DFT results

| formula | space group | case | functional | remark | result |
|---|---|---|---|---|---|
| (110)-oriented Au5In surface | P2/m | 8.5 Å thick | HSE06 | doubtful: it includes the strain energy of another functional's geometry | surface energy 0.80 J/m² |
| ThCdNAs | R-3m | N-site C (CN), 1 out of 8 | r2SCAN | - | lattice constant a 4.190 Å; lattice constant c 33.34 Å; mean distance from the doped site to its 4 nearest neighbours 2.447 Å; change in volume per atom 0.894 % |
| Sr3InO | Pmma | neutral Sr vacancy (VSr) (9-fold site), 30-site supercell, all Δμ = 0 relative to the elemental phases | r2SCAN | - | defect formation energy 2.33 eV |
| K6Na6Bi3Sb | Cm | - | HSE06 | - | calculated band gap 0.52 eV |
| NaLi2CrO4 | I-42m | - | r2SCAN | - | largest spin moment on one atom 0.839 μB |
| Ir3Co5 | I4/mmm | - | PBEsol+DMFT | - | largest lasting moment of a d shell in the paramagnet 0.816 μB; largest instantaneous moment of a d shell 1.657 μB |
| PtSiS | - | (100) film, about 9 Å thick, with Se for the outermost S | N12-SX | - | calculated band gap 0.66 eV |
| Ba2N2F | C2/c | (010) surface, 8.2 Å film | PBEsol | - | surface energy 0.62 J/m² |
| (11-20)-oriented AgCuZn2 surface | R-3m | 4.1 Å thick | PBEsol | - | surface energy 1.27 J/m² |
| (100)-oriented tetragonal perovskite CsSrCl3 surface | - | 3.9 Å thick | r2SCAN | - | electron affinity 1.70 eV |
| B2 CoFe | Pm-3m | Be substituting for Co, 1 in 16 | optPBE-vdW | - | density of states within about 0.4 eV of the Fermi level 0.917 states/eV per atom; spin polarisation near the Fermi level -66.28 %; net spin moment of the cell 68.83 μB; largest spin moment on one atom 2.719 μB |
| ordered LaIr2In0.5Ga1.5 | P-4m2 | - | PBEsol | - | density of states within about 0.4 eV of the Fermi level 0.487 states/eV per atom |
| TiNi5 | - | (010) film, about 10 Å thick, with Pd for the outermost Ni | PBEsol | - | calculated band gap 0.00 eV |
| In3Ga5N8 | Pm | neutral In vacancy (site 2 of 3), 32-atom cell | r2SCAN+D3(BJ)-ATM | - | net spin moment of the cell 3 μB; largest spin moment on one atom 0.675 μB |
| HfZr3S7Se | P3m1 | Nb substituting for Zr (site 1 of 3), 1 in 9 | rev-vdW-DF2 | doubtful: the moment doesn't fit the electron count, so bands are partly filled on this k-mesh | net spin moment of the cell 0.635 μB; largest spin moment on one atom 0.261 μB |
| Sc5CuS8 | F-43m | neutral Cu-on-S antisite defect (CuS) (next to 1 Cu and 3 Sc), 28-site supercell, all Δμ = 0 relative to the elemental phases | SevenNet-0 (machine-learned potential) | - | defect formation energy 3.57 eV |